CoInCl6 (space group C2, No. 5) | r2SCAN+U+rVV10 | calculated band gap of the monolayer: 2.66 eV | calculated minimum direct band gap of the monolayer: 2.68 eV
NbS2 (space group P6_3/mmc, No. 194) | DFT-HSE06 | calculated band gap of the monolayer: 0.69 eV
SbSeS5 (space group P1, No. 1) | DFT-HSE06 | calculated band gap of the monolayer: 2.81 eV
ZrP2Se6 (space group R3, No. 146) | r2SCAN+rVV10 | calculated band gap of the monolayer: 2.02 eV | calculated minimum direct band gap of the monolayer: 2.07 eV
GeSi2As3 (space group C2/m, No. 12) | DFT-HSE06 | calculated band gap of the monolayer: 2.30 eV
YSe2Cl2 (space group C2/m, No. 12) | DFT-HSE06 | calculated band gap of the monolayer: 2.07 eV
Ca3Cu2Sn2P4 (space group P-3m1, No. 164) | DFT-HSE06 | calculated band gap of the monolayer: 0.55 eV
C10H8AgClN2 (space group C2/c, No. 15) | DFT-HSE06 | calculated band gap of the monolayer: 2.35 eV
SiSe (space group Imma, No. 74) | r2SCAN+rVV10 | calculated band gap of the monolayer: 0.34 eV
Cr3SeBr7 (space group P3m1, No. 156) | DFT-HSE06 | calculated band gap of the monolayer: 2.62 eV
VTe2 (space group R-3m) | DFT-HSE06 | calculated band gap of the monolayer: 0.61 eV
C14H12CdN8S2 (space group P-1, No. 2) | DFT-HSE06 | calculated band gap of the monolayer: 2.95 eV
ordered Rb0.5K0.5NH2 (space group Pm, No. 6) | r2SCAN+rVV10 | calculated band gap of the monolayer: 2.60 eV
RhSiTe3 (space group R-3, No. 148) | DFT-HSE06 | calculated band gap of the monolayer: 1.24 eV
ReCl3 (space group R-3m) | DFT-HSE06 | calculated band gap of the monolayer: 1.89 eV
MnICl (space group P2_1/c, No. 14) | r2SCAN+U+rVV10 | calculated band gap of the monolayer: 3.21 eV | calculated smallest vertical gap between same-spin bands of the free-standing layer: 3.96 eV | calculated single-layer band gap including spin-orbit interaction: 3.04 eV
Bi2Po2Se (space group R-3m) | DFT-HSE06 | calculated band gap of the monolayer: 1.00 eV
NaOsOCl4 (space group C2/m) | DFT-HSE06 | calculated band gap of the monolayer: 1.62 eV
CdSb2F8 (space group C2/m) | DFT-HSE06 | calculated band gap of the monolayer: 5.87 eV
LiVCl4 (space group P-1, No. 2) | DFT-HSE06 | calculated band gap of the monolayer: 2.78 eV
CaBrCl (space group P2_1/m, No. 11) | DFT-HSE06 | calculated band gap of the monolayer: 6.65 eV
Ce2NiSiI2 (space group P3m1) | DFT-HSE06 | calculated band gap of the monolayer: 0.42 eV
PtTe2 (space group P-3m1) | DFT-HSE06 | calculated band gap of the monolayer: 1.05 eV
Pb2CdO2ICl (space group Cm) | DFT-HSE06 | calculated band gap of the monolayer: 3.59 eV